Computed values

monoclinic ZrO₂, interstitial Zr, charge 0, atom: Zr with 7 O at 2.14 to 2.44 Å and 3 Zr at 2.61 to 2.86 Å, part of the defect by PBEsol ΔSCF on r2SCAN geometries (remark: such values missed their lab check, which had only other elements) -> Zr 3d XPS chemical shift relative to the defect-free host -3.34 eV
ordered Hf₀.₅Zr₀.₅O₂ (Pc, monoclinic), Al incorporated on the Zr sublattice neighboring an O vacancy, polar orthorhombic phase, Hf and Zr in alternate (001) planes, charge -1, on the O site with 2 Hf at 2.12 to 2.24 Å and 2 Zr at 2.15 to 2.26 Å, atom: Zr with 6 O at 2.06 to 2.27 Å, 2.1 Å from the defect by HSE06 ΔSCF on r2SCAN geometries (remark: such values missed their lab check, which had only other elements) -> Zr 3d XPS chemical shift relative to the defect-free host -1.75 eV
Hf₀.₅Zr₀.₅O₂ (orthorhombic, (100) orientation) on SiO₂ (amorphous), Zr atom (bonded to 7 O at 2.02 to 2.33 Å; 1.0 Å into the orthorhombic Hf0.5Zr0.5O2 from the interface) in a stack by PBEsol ΔSCF on HSE06 geometries (remark: atoms' shifts narrowly missed their lab check; one small model of the interface; the alloy is an ordered stand-in) -> Zr 3d core-level shift (CLS) from the average BE inside the orthorhombic Hf₀.₅Zr₀.₅O₂ layer 0.03 eV, initial-state part of the Zr 3d shift (relative to the mean line inside the orthorhombic Hf0.5Zr0.5O2) -0.10 eV, final-state (screening) part of the Zr 3d shift (relative to the mean line inside the orthorhombic Hf0.5Zr0.5O2) 0.13 eV